DFT results

* galena (lead sulfide), substitutional bismuth impurity at the lead site (BiPb): r²SCAN+rVV10 Bader charge of the Bi atom in charge state +1 1.36 e